H2S adsorbed on Si(100)-(2×1), with one F on each dimer atom (coverage 0.85 per nm², intact) was studied in r²SCAN+rVV10 (remark: not checked against measurements), where its adsorbate binding energy Eb (more negative = stronger binding) equals -0.33 eV.
Within transition-state theory on rev-vdW-DF2//r²SCAN+rVV10, tricarbonyl(trimethylenemethane)ruthenium adsorbed on a-Ta2O5 slab with 4.7 surface OH per nm² (1.27 nm² periodic slab model) (remark: not checked against measurements; one patch of a glass that a learned potential made; the slab has a lower form) is found to have an Arrhenius parameter Ea of molecular desorption at 250 °C of 0.64 eV, a log10 of the rate constant for non-dissociative desorption in s⁻¹ at 150 °C of 9.9, a log10 of the rate constant for non-dissociative desorption in s⁻¹ at 250 °C of 11.4, a log10 of the rate constant for non-dissociative desorption in s⁻¹ at 350 °C of 12.4 and a log10 of the rate constant for non-dissociative desorption in s⁻¹ at 450 °C of 13.0.
The reaction OH* + BuCCH → C6H9* + H2O (BuCCH = 1-hexyne) on a-HfO2 slab with 6.7 surface OH per nm² (1.19 nm² periodic slab model) was studied in rev-vdW-DF2//r²SCAN+rVV10 (remark: r2SCAN+rVV10 missed its lab check on barriers; one patch of a glass that a learned potential made), where its energy barrier with respect to the adsorbed state equals 1.08 eV and its transition-state energy relative to the separated reactants equals 0.22 eV.
the reaction Co(CH2CHCH2)(CO)3(g) + 6 SiH2Cl2(g) → CoSi2(s) + 4 SiHCl3(g) + CH3CHCH2(g) + 3 CO(g) + 7/2 H2(g) was studied in RPBE//rev-vdW-DF2 (remark: this method missed its lab check, putting depositions too far uphill), where its ZPE-uncorrected reaction energy (electronic energies only) equals 0.30 eV, its Gibbs free energy change at 200 °C for gaseous reactants and products each at 1 bar equals -2.41 eV, its Gibbs free energy change at 300 °C for gaseous reactants and products each at 1 bar equals -2.92 eV and its Gibbs free energy change at 400 °C for gaseous reactants and products each at 1 bar equals -3.44 eV.
Within r²SCAN+rVV10, single W atom on freestanding 1H-WS2 monolayer with an S divacancy formed by removing the top and bottom S atoms of one column (saddle-point geometry for through-sheet diffusion) is found to have an energy penalty for distorting the sheet of 5.39 eV.
Iron substituting for nickel in cubic NiAl [Pm-3m] was studied in optB86b-vdW on r²SCAN geometries, where its Fe site moment, m(Fe) equals 0.53 μB.
Within DFT-r2SCAN, a free-standing 0.46 nm diameter [100] nanowire of RhSi [P213] (6 atoms per repeat, as Rh3Si3, 300 K, current along the wire) (remark: not checked against measurements; partly reconstructed from the ideal cut) is found to have a Sharvin conductance of 3.00 G₀, a Sharvin conductance per unit area of 1.41 ×10¹⁵ S/m², a bulk-normalized ballistic conductance per area of 14.8 and a (σ/τ)/(σ/τ)_bulk at equal constant τ of 30.0.
the gas-phase reaction [LuBr3]2 → 2 LuBr3 was studied in a collision-limit estimate on ωB97M(2)//PBE0-D3(BJ) (remark: not checked against measurements), where its upper bound on log10(k∞/s⁻¹) at 200 °C equals -5.5, its upper bound on log10(k∞/s⁻¹) at 300 °C equals -1.2 and its upper bound on log10(k∞/s⁻¹) at 400 °C equals 1.8.